Calculated properties

When a nearest-neighbor C_{O}–Ga_{i} pair in β-gallium sesquioxide (charge-state-specific ground-state geometry) is calculated with r2SCAN meta-GGA (remark: not checked against measurements), the lowest principal value of the defect elastic dipole, q = +1, Fermi energy at the valence-band maximum (expansion positive) is 17.8 eV, the P2 (principal elastic dipole components ordered P1 ≤ P2 ≤ P3, positive = expansive), q = +1, EF = E_VBM is 24.1 eV and the P1 in the +1 charge state for EF = Ev (elastic dipole principal values ordered P1 ≥ P2 ≥ P3, positive for dilatation of the crystal) is 28.4 eV.